{"formula": "gaseous SiCl3I⁺", "case": "doublet, cation of: trichloroiodosilane", "xc": "ωB97X-D3(BJ)", "widest Cl–Si–I angle [degrees]": 107}